With WC, we obtain for Ga replacing Mg (Ga_Mg) in MgO (magnesium oxide) (dopant: Ga, 12.5%) (remark: doubtful) a total spin magnetic moment of the cell of 0.120 μ_B and a maximum atom-resolved spin moment of 0.039 μ_B.
Calculations on a 2D sheet of InCl₃ (indium(III) chloride) with MGGAC yield an ionisation energy of 9.00 eV.
Calculations on the (11-20) ordered In₀.₅Ga₁.₅NAs surface (R3m, #160) (d_slab = 5.4 Å) with DFT-LDA (remark: doubtful: it includes the strain energy of another functional's geometry) yield an E_surf of 0.49 J m⁻².
With DFT-LDA, we obtain for the (001) AlZnTi₃ surface (Cmcm, #63) (d_slab = 7.8 Å) (remark: doubtful: it includes the strain energy of another functional's geometry) an E_surf of 2.05 J m⁻².
Calculations on a neutral Zn vacancy (V_Zn) in Zn₃Mo (Pm-3m, #221) (32-atom host supercell, Zn-rich regime) with HSE (remark: doubtful: it includes the strain energy of another functional's geometry) yield a formation energy of 2.14 eV.
With r²SCAN, we obtain for the (10-10) CoMnGe surface (P6₃/mmc, #194) (d_slab = 10.4 Å) a magnetization M of 1.53 μB per atom.
Calculations on La₂Ca₃ (R-3m, #166) with HISS yield a near-Fermi-level density of states (DOS, window half-width ≈ 0.2 eV) of 0.877 states/eV per atom.
Calculations on TiZr₂Se₆ (P-31m, #162) with DFT-LDA yield a near-Fermi-level density of states (DOS, window half-width ≈ 0.2 eV) of 0.144 states/eV per atom.
Calculations on a (100) film of Mg4Pt2Ga3 (about 14 Å thick (on the ordered crystal's own axes), with Al for the outermost Mg) with rVV10 yield a near-Fermi-level density of states (DOS, window half-width ≈ 0.2 eV) of 0.358 states/eV per atom.
Calculations on Pb replacing Ga (Pb_Ga) in ordered In₀.₅Ga₀.₂₅Al₀.₂₅N (P-42m, #111) (1 in every 4 substituted) with r2SCAN+SOC yield a substitution energy of 3.51 eV.
Calculations on Al replacing Mg (Al_Mg) in MgCa₅ (P-6m2, #187) (1 in every 4 substituted) with DFT-LDA yield a near-Fermi-level density of states (DOS, window half-width ≈ 0.4 eV) of 1.160 states/eV per atom.
With PET-MAD-S 1.6 (machine-learned potential), we obtain for Ag replacing Mg (Ag_Mg) in ordered CaMg₀.₅Zn₁.₅ (P6₃/mmc, #194) (1 in every 6 substituted) a substitution energy of -0.37 eV.
Calculations on a 2D sheet of Sn₂VS₂Se₄ (Cm, #8) (2 monolayers) with DFT-LDA yield a near-Fermi-level density of states (DOS, window half-width ≈ 0.2 eV) of 0.416 states/eV per atom, a near-EF spin polarization of 43.77 % and a maximum atom-resolved spin moment of 0.615 μ_B.
With HSE, we obtain for the (010) surface of Ba2Si (Pnma) (10.5 Å film) a theoretical E_gap of 0.36 eV.
With MS1, we obtain for Cu replacing Ir (Cu_Ir) in IrLaSiP (P4/nmm, #129) (1 in every 8 substituted) a near-Fermi-level density of states (DOS, window half-width ≈ 0.4 eV) of 0.370 states/eV per atom.
With MACE-MPA-0 (machine-learned potential), we obtain for LaO2 (Amm2) a ΔEf of -3.03 eV/atom.
Calculations on RaCa2Sb2 (P-3m1) with HSE yield a ΔEf of -1.17 eV/atom.
Calculations on the (110) Pt₂YCa surface (P4/mmm, #123) (d_slab = 7.3 Å) with HSE (remark: doubtful: it includes the strain energy of another functional's geometry) yield an E_surf of 0.99 J m⁻².
With optB88-vdW, we obtain for a neutral Rh vacancy (V_Rh) (4-fold site) in Rh₆SrSbAs₃ (P-6m2, #187) (33-atom simulation cell, with respect to the elemental phases) (remark: doubtful: it includes the strain energy of another functional's geometry) a formation energy of -0.15 eV.
With EAM (force field), we obtain for the (010) surface of NiAu5Cu6 (Cmmm) (17.5 Å film) an E_surf of 1.36 J m⁻².
With optB88-vdW, we obtain for the (010) Zn₅Au surface (P2₁/m, #11) (d_slab = 12.0 Å) a theoretical E_gap of 0.00 eV.
With r2SCAN+D3(BJ)-ATM, we obtain for Pt substituting for Au in Au2Sn3 (R-3c) (1 in 12) a substitution energy of -0.99 eV.
Calculations on the (10-10) surface of IrCu3 (P63/mmc) (13.4 Å film) with HISS yield a work function Φ of 5.12 eV.
Calculations on the neutral Ti self-interstitial (Tiᵢ) in Ti₅RbSe₈ (C2/m, #12) (supercell of 28 atoms) with r2SCAN+SOC yield a near-Fermi-level density of states (DOS, window half-width ≈ 0.4 eV) of 0.682 states/eV per atom.